First-principles data

B3 AlP, point defect Mo_Al by DD-RSH-CAM → shortest Mo–P bond length, q = +1 2.37 angstrom, distance of the Mo atom from the lattice site, charge +1 0.08 angstrom, shortest Mo–P bond length, q = 0 2.40 angstrom, distance of the Mo atom from the lattice site, charge 0 0.06 angstrom, shortest Mo–P bond length, q = -1 2.43 angstrom, distance of the Mo atom from the lattice site, charge -1 0.01 angstrom